DFT results

DFT (LDA) gives Zn2CdMn3Te6 [P312] (remark: not the ground state; doubtful: it includes the strain energy of another functional's geometry) a mixing energy relative to CdMnTe2 and ZnMnTe2 in the P312 structure of 5.996 meV per atom.
SevenNet-l3i5 (machine-learned potential) predicts that ZnCd2Mn3Te6 [P312] (remark: not the ground state; doubtful: the cell and its end members may not have kept one structure) has a mixing energy relative to CdMnTe2 and ZnMnTe2 in the P312 structure of 17.06 meV per atom.